| formula | symmetry | case | theory | remark | result |
|---|---|---|---|---|---|
| HgTe3Zn2 (11-20) surface | P3m1 | film thickness 4.4 Å | HSE06@PBE | - | VBM depth below vacuum 5.76 eV |
| IrLu5O12Sc | P1 | - | r2SCAN+D3(BJ) | - | net magnetization 0.16 Bohr magnetons per atom |
| La4Pt3Zn | Pmm2 | V_{Pt}^{×} center (site 1 of 3), 32 atoms per supercell | r2SCAN+SOC | - | DOS within ~0.4 eV of E_F 0.786 states/eV per atom |
| orthorhombic calcium titanate | Pnma | Cu_{Ca} center, sublattice concentration 1/8 | GW (G₀W₀@r2SCAN) | - | calculated energy of the lowest unoccupied state relative to the highest occupied state 2.981 eV |
| W5MoIr5Cu | Pm | neutral W vacancy (site 1 of 5), 24-atom cell | r2SCAN+SOC | - | DOS within ~0.4 eV of E_F 0.703 states/eV per atom |
| ordered Mg0.5Hg0.5Te | I-42d | - | rVV10 | - | harmonic mean of the directional hole effective masses 0.173 m0 |
| LaRu4Cu3O12 | Im-3 | S substituting for O, 1 in 24 | DFT (PBEsol) | - | DOS within ~0.4 eV of E_F 0.757 states/eV per atom |
| Ba2CaFe2O9Ru | P-3m1 | - | DFT (PBEsol) | - | calculated band-gap energy 0.00 eV |
| BiIn2Ni2 | P3m1 | Pb_{Bi} center, sublattice concentration 1/6 | r2SCAN meta-GGA | - | substitution energy -0.21 eV |
| AgHg3Nb6 | Amm2 | - | optB88-vdW | doubtful: it includes the strain energy of another functional's geometry | ΔH_mix relative to Nb3Ag2 (I4/mmm) and Nb3Hg2 (I4/mmm) -11.03 meV per atom |
| AsGaIn2P2 | Pm | V_{Ga}^{×} center (next to 1 As and 3 P), supercell size: 24 atoms, reference: pure elements | SevenNet-l3i5 (machine-learned potential) | - | defect formation energy 2.68 eV |
| cubic zirconium vanadate | Pa-3 | Y_{Zr} center, sublattice concentration 1/4 | r2SCAN meta-GGA | - | total magnetic moment per cell 1 μ_B; maximum local spin moment 0.055 μ_B |